Calculated properties

At the r2SCAN level, AlMo3N5 (P-31m) shows a magnetic moment of 0.00 μB/atom.

According to HSE06, YbBeF4 (Pnna) has a formation energy of -3.67 eV/atom.

According to r2SCAN, PaNiAg4 (Pmmn) has a formation energy of -0.07 eV/atom.

According to r2SCAN+rVV10, Cu4Pd5Te8 (R3m) (without spin polarization) has a formation energy of -0.17 eV/atom.

At the r2SCAN+rVV10 level, CuRu2OI6 (P2/m) shows a density of 5.89 g/cm³, an energy above competing phases of 97 meV/atom, a cohesive energy of 3.13 eV/atom and a states at Fermi level of 0.42 per eV per atom.

At the r2SCAN level, Mn4Ga (R-3m) shows a formation energy of -0.12 eV/atom.

According to r2SCAN+rVV10, SrIr2O5 (P4_2/mnm) has a volume of 12.2 Å³/atom.

At the r2SCAN level, CoGaAl (Cmcm) shows a formation energy of -0.33 eV/atom.

At the r2SCAN level, W3Pb (Pmmn) shows a density of 16.02 g/cm³, an energy above competing phases of 50 meV/atom, a cohesive energy of 6.63 eV/atom and a states at Fermi level of 0.42 per eV per atom.

At the r2SCAN level, Pd6GeSb2 (P-62m) shows a formation energy of -0.46 eV/atom.

According to r2SCAN, HfMnB4 (P6/mmm) has a formation energy of -0.68 eV/atom.

According to r2SCAN, YRhZnSi (P212121) has a magnetic moment of 0.00 μB/atom.